Compound  Space group  Case  Functional  Result  expt.
BaY2O4  Cmcm  -  DFT (PBEsol)  lowest ω_opt(Γ) (< 0 if imaginary) 57.50 cm^-1; average high-frequency dielectric constant 4.373; isotropically averaged refractive index n(λ → ∞) 2.091  -
Ag2CdPbS2Se2  Fmm2  -  SevenNet-l3i5 (machine-learned potential)  lowest ω_opt(Γ) (< 0 if imaginary) 33.24 cm^-1  -
LaPd4Zn2  I4/mmm  -  PET-OMat-S (machine-learned potential)  lowest ω_opt(Γ) (< 0 if imaginary) 53.31 cm^-1  -
BaSn2  P-3m1  -  rev-vdW-DF2  lowest ω_opt(Γ) (< 0 if imaginary) 89.46 cm^-1  -
LuPt  Cmcm  -  SevenNet-l3i5 (machine-learned potential)  lowest ω_opt(Γ) (< 0 if imaginary) 58.01 cm^-1  -
iridium pernitride  P2_1/c  +2.4% uniaxial strain along [010]  hybrid DFT (HSE06)  lowest ω_opt(Γ) (< 0 if imaginary) 180.0 cm^-1  -
Li5HF4  R-3m  +3% biaxial strain in the (0001) plane, other dimensions held  DFT (r2SCAN)  lowest ω_opt(Γ) (< 0 if imaginary) 106.2 cm^-1; average high-frequency dielectric constant 2.217; isotropically averaged refractive index n(λ → ∞) 1.489; extraordinary minus ordinary refractive index -0.043  -
8H-zinc sulphide  P6_3mc  -0.8% biaxial strain in the (11-20) plane  DFT (PBEsol)  lowest ω_opt(Γ) (< 0 if imaginary) 32.73 cm^-1; average high-frequency dielectric constant 6.078; isotropically averaged refractive index n(λ → ∞) 2.465  unstrained ZnS (zincblende, F-43m): electronic permittivity = 5, refractive index = 2.25 (at 10600 nm)
ScPt2Ag  P4/mmm  -  DFT (PBEsol)  lowest ω_opt(Γ) (< 0 if imaginary) 98.64 cm^-1  -
Li2BaP2  I4/mmm  -  DFT (PBEsol)  lowest ω_opt(Γ) (< 0 if imaginary) 102.3 cm^-1  -
AgTlGeSe4  I-4  -  DFT (PBEsol)  lowest ω_opt(Γ) (< 0 if imaginary) 45.27 cm^-1  -
HfSn2PtS8  C2/m  -  BEEF-vdW  lowest ω_opt(Γ) (< 0 if imaginary) -44.28 cm^-1  -
CdSc2O4  P-42m  -  B3LYP  lowest ω_opt(Γ) (< 0 if imaginary) 110.4 cm^-1  -
Hf2CoCu  Fm-3m  -  DFT (PBEsol)  lowest ω_opt(Γ) (< 0 if imaginary) 80.03 cm^-1  -
MgZn3Sn4As8  P1  -  DFT (r2SCAN)  lowest ω_opt(Γ) (< 0 if imaginary) 48.13 cm^-1  -
CdZn3W4O16  P2  -1% biaxial strain in the (100) plane  DFT (r2SCAN)  lowest ω_opt(Γ) (< 0 if imaginary) 70.10 cm^-1; average high-frequency dielectric constant 4.833; isotropically averaged refractive index n(λ → ∞) 2.198  -
TiRhPtAl  I-4m2  -  DFT (r2SCAN)  lowest ω_opt(Γ) (< 0 if imaginary) 94.03 cm^-1  -
cesium hydrogen sulfide  P2_1/m  -  DFT (PBEsol)  lowest ω_opt(Γ) (< 0 if imaginary) 14.37 cm^-1; average high-frequency dielectric constant 2.985; isotropically averaged refractive index n(λ → ∞) 1.728  -
t-hafnia  -  -  DFT (r2SCAN)  lowest ω_opt(Γ) (< 0 if imaginary) 68.98 cm^-1; isotropic average of the lattice thermal conductivity tensor at 300 K 4.295 W m-1 K-1; phonon thermal conductivity perpendicular to the c-axis at 300 K 4.587 W m-1 K-1; κL along the c axis at 300 K 3.711 W m-1 K-1; mean κ_lat of the monoisotopic crystal at T = 300 K 4.298 W m-1 K-1  HfO2 (monoclinic, P21/c): thermal conductivity = 1.67 W/(m K) (311 K); HfO2 (phase not stated): thermal conductivity = 1.1 W/(m K) (298 K), thermal conductivity = 1.67 W/(m K) (311 K)
ScGaIn2S6  Pm  -  DFT (r2SCAN)  lowest ω_opt(Γ) (< 0 if imaginary) 47.93 cm^-1; average high-frequency dielectric constant 5.622; isotropically averaged refractive index n(λ → ∞) 2.371  -
ZrPt2Ni  P4/mmm  -  DFT (r2SCAN)  lowest ω_opt(Γ) (< 0 if imaginary) 100.2 cm^-1  -
GaNbO4  Cmcm  -  DFT (r2SCAN)  lowest ω_opt(Γ) (< 0 if imaginary) 132.8 cm^-1; average high-frequency dielectric constant 3.873; isotropically averaged refractive index n(λ → ∞) 1.968  -
omega-phase titanium  -  +0.75% uniaxial strain along [0001]  PET-MAD-S 1.6 (machine-learned potential)  lowest ω_opt(Γ) (< 0 if imaginary) 138.8 cm^-1  -
CsRbK2Cl4  P2/m  -  BEEF-vdW  lowest ω_opt(Γ) (< 0 if imaginary) 41.70 cm^-1  -
SrSi2-type barium disilicide  -  +2% biaxial strain in the (111) plane, other dimensions held  DFT (r2SCAN)  lowest ω_opt(Γ) (< 0 if imaginary) 53.36 cm^-1  -
RaPbSe2  R-3m  -  DFT (PBEsol)  lowest ω_opt(Γ) (< 0 if imaginary) 40.41 cm^-1; average high-frequency dielectric constant 8.822; isotropically averaged refractive index n(λ → ∞) 2.970  -
YZn3InO6  R3m  -  DFT (PBEsol)  lowest ω_opt(Γ) (< 0 if imaginary) 47.62 cm^-1  -
HfMoSi2C4  P3m1  -1% biaxial strain in the (0001) plane  SevenNet-l3i5 (machine-learned potential)  lowest ω_opt(Γ) (< 0 if imaginary) 54.52 cm^-1  -
Eu2FeH6  Fm-3m  +1% biaxial strain in the (001) plane, other dimensions held  DFT (r2SCAN)  lowest ω_opt(Γ) (< 0 if imaginary) 101.9 cm^-1  -
Au2SnCuIn2  P-4m2  -  SevenNet-l3i5 (machine-learned potential)  lowest ω_opt(Γ) (< 0 if imaginary) 20.67 cm^-1  -
SrCaNCl  P-6m2  -  DFT (PBEsol)  lowest ω_opt(Γ) (< 0 if imaginary) 49.45 cm^-1; average high-frequency dielectric constant 4.780; isotropically averaged refractive index n(λ → ∞) 2.186; extraordinary minus ordinary refractive index -0.103  -
Mg8SeSTe6  Pm  +2% uniaxial strain along [010], other dimensions held  PET-MAD-S 1.6+D3(BJ) (machine-learned potential)  lowest ω_opt(Γ) (< 0 if imaginary) 43.87 cm^-1  -